{"formula": "MnMg₃O₄(100)", "sg": "I4/mmm", "case": "6.4 Å film", "xc": "BEEF-vdW", "remark": "not the ground state", "calculated bandgap energy [eV]": 0.17}
{"formula": "Ga₂Y₂Mg(100)", "sg": "P4/mbm", "case": "7.3 Å film", "xc": "HSE06", "calculated bandgap energy [eV]": 0.00}